r²SCAN predicts that Co2La5Sb (space group I4/mcm) has a formation energy of -0.37 eV/atom. r2SCAN+rVV10 gives CsTlPbBi2 (space group I-4m2) a formation energy of -0.27 eV/atom. r2SCAN+rVV10 predicts that BiCsGeTe3 (space group P21/m) has a formation energy of -0.51 eV/atom. r2SCAN+rVV10 gives Bi2Th (space group P4/nmm) a formation energy of -0.69 eV/atom. r2SCAN+U predicts that Am2TiVO6 (space group C2/m) has a formation energy of -3.17 eV/atom. r²SCAN predicts that As2Cu6Sr (space group P4/mmm) has a formation energy of -0.31 eV/atom. r2SCAN+rVV10 gives C16H14N4O5 (space group P-1) a formation energy of -0.17 eV/atom. r²SCAN gives Mo2NaO8Tm (space group I-4) a formation energy of -2.64 eV/atom. r²SCAN gives CrFeMn (space group P-3m1) a formation energy of 0.10 eV/atom. r2SCAN+rVV10 gives Cl6Fr2KLu (space group Fm-3m) a formation energy of -2.51 eV/atom. r²SCAN predicts that BaSc(BO3)2 (space group R-3) has a formation energy of -2.92 eV/atom. r2SCAN+rVV10 predicts that C10H6F4I2N2S (space group P-1) has a formation energy of -0.28 eV/atom.